Simulation summary

HSE run on (10-10) Rh2Ni surface (No. 164), 6.8-Å-thick slab finished: calculated band gap = 0.00 eV
r²SCAN run on WRh4Pt4 (I4/mmm), (001) surface, 5.8 Å film finished: density of states within about 0.2 eV of the Fermi energy = 1.120 states/eV per atom
GGA-PBEsol run on YScCu2O2Se2 (P4mm) finished: reciprocal of the direction-averaged inverse hole effective mass = 0.512 mₑ
r²SCAN run on Nb4Mn4Ni4AlGa3 (No. 215) finished: volumetric mass density = 8.389 g/cm3, avg. NN distance r_NN = 2.572 angstrom, lattice constant a = 5.947 angstrom, average distance from Al to its 8 nearest neighbors = 2.569 angstrom, average distance from Ga to its 8 nearest neighbors = 2.577 angstrom
GGA-PBEsol run on LuCuO3 (R-3c) finished: reflectance (589 nm) = 35.22 %, refractive index at 589 nm = 2.076, optical extinction coefficient at a wavelength of 589 nm = 1.832, refractive index at 193 nm = 2.551, optical extinction coefficient at a wavelength of 193 nm = 0.636
r²SCAN run on (110) Ta2MnRu surface (No. 123), 4.3-Å-thick slab (remark: doubtful: it includes the strain energy of another functional's geometry) finished: surface formation energy = 2.58 J/m2
GGA-PBEsol run on palladium silicide (Pd2Si) (No. 157), antimony on the palladium site (4-fold site), 1-in-18 replacement finished: density of states within about 0.4 eV of the Fermi energy = 0.255 states/eV per atom
GGA-PBEsol run on vanadium(III) oxyfluoride (VOF) (No. 92), (001) slab, 6.1-Å-thick slab finished: VBM depth below vacuum = 3.73 eV
GGA-PBEsol run on In3GaPAs3 (No. 156) finished: mean atomic volume = 26.1 Å^3/atom
MS-PBEl run on Mg2ScPd (No. 63), titanium on the scandium site, 1-in-6 replacement finished: substitution energy E_sub = 1.25 eV
DFT-LDA run on La2C2O (C2/c), (010) surface, 8.6 Å film finished: density of states within about 0.2 eV of the Fermi energy = 0.251 states/eV per atom
WC run on Pb3SSeTe (P21/m), (110) surface, 7.7 Å film finished: electron affinity χ = 3.36 eV
r²SCAN run on Ba2ScSbO6 (Fm-3m), Ge substituting for Sb, 1 in 4 finished: lattice constant a = 8.188 angstrom, mean dopant–neighbour distance over the 6 closest atoms = 1.945 angstrom, atomic volume change ΔΩ/Ω_0 = -1.194 %
PBEsol+DMFT run on Nb5W4Mo (P4/mmm) finished: largest persistent d-electron local moment in the paramagnet = 0.065 μB, largest equal-time local magnetic moment of any d shell = 1.750 μB, ratio of the quasiparticle effective mass to the band mass = 1.047
GGA-PBEsol run on (010) Ti4TaRu surface (No. 12), 8.9-Å-thick slab finished: surface formation energy = 2.21 J/m2
HSE run on Li2MgGeS4 (No. 82) finished: calculated widest band gap in the vicinity of the Fermi level = 4.090 eV, calculated occupied-unoccupied gap = 4.090 eV